Calculated properties

MACE-MPA-0+D3(BJ) (machine-learned potential) run on YAgOSe (space group I41md) finished: formation energy from the elements = -1.56 eV/atom